r²SCAN run on Au4SnSb in P1 finished: optical absorption per unit volume of a small spherical particle in water between 400 and 700 nm = 15 μm²/μm³, optical absorption per unit volume of a small spherical particle in water between 700 and 1350 nm = 3.5 μm²/μm³
r²SCAN run on Ti3Al2O in P4132 (remark: metallic, and in good metals electrons carry most of the heat) finished: electronic thermal conductivity κe at 300 K estimated using the Wiedemann-Franz law = 6.9 W m-1 K-1, K/G = 1.42, longitudinal sound velocity = 8.40 km/s, shear sound velocity = 5.07 km/s, Debye velocity = 5.60 km/s, θD = 699 K, κ_min = 1.8 W m-1 K-1
r²SCAN+U shifted to the HSE06 gap run on Ga2CrMoO6 in C2/c finished: n(589 nm) for E ⊥ bc = 2.06, refractive index nb at 589 nm = 2.13, index of refraction along c at a wavelength of 589 nm = 2.15
r²SCAN+rVV10 run on NbMoTe4 in C2/m finished: Mo quadrupolar coupling magnitude = 4.11 MHz, highest-frequency Mo NQR line = 1.23 MHz
r²SCAN run on Pd2Cu3 in P4/mmm finished: CIELAB lightness L* = 83, a* value = 0.00, CIELAB b* = 5, CIELAB chroma = 5
r²SCAN run on V4Fe4Ir5 in I4/m finished: μ_V = -0.95 Bohr magnetons, μ_Fe = 2.93 Bohr magnetons
r²SCAN+rVV10 run on Na2SnSiS4 in Pmn21 finished: me* along b = 0.34 m₀, electron mass parallel to the a-axis = 0.69 m₀, effective electron mass in the c direction = 0.80 m₀
r²SCAN run on D022 ZrAl3 finished: CIELAB lightness L* = 76, a* value = -4, CIELAB b* = -3, CIELAB chroma = 5